First-principles data

Sc5BN6 in P2/m, #10 | r²SCAN | mean distance from the B site to its 6 nearest neighbours 2.135 Å